We ran vdW-DF2 on HNEtMe adsorbed on Ru(0001), with a quarter layer of O in hcp hollows (2×2) (molecularly adsorbed at 0.99 per nm²) (remark: not checked against measurements) and found that its E_ad (negative values indicate attraction to the surface) is -1.16 eV.